{"compound": "interstitial N at the coincidence interface of Al3Sc(111) with N-terminated WC-type TaN(0001)", "system": "Γ = 1/0.87 atoms/nm², 1:4 interface supercell, twisted by 0°, TaN lattice strained -1.6% and -1.6%", "method": "RPBE", "remark": "not checked against measurements; an idealized interface, with no sites tried inside the TaN", "segregation energy from an interstitial site in bulk Al3Sc (negative if bound) (most stable site) [eV]": -0.28}
{"compound": "interstitial F at the Σ11 (113)[1-10] symmetric tilt grain boundary in L12 Al3Sc", "system": "one solute atom per 1.11 nm²", "method": "RPBE", "remark": "not checked against measurements", "segregation energy from an interstitial site in bulk Al3Sc (negative if bound) (most stable site) [eV]": -1.18}
{"compound": "interstitial N at the coincidence interface of Al3Sc(111) with Ti-terminated TiN(111)", "system": "one solute atom per 0.87 nm², matched at 1:4 surface cells, rotated by 0°, TiN strained by -3.4% and -3.4%", "method": "RPBE", "remark": "not checked against measurements; an idealized interface, with no sites tried inside the TiN", "segregation energy from an interstitial site in bulk Al3Sc (negative if bound) (most stable site) [eV]": -0.91}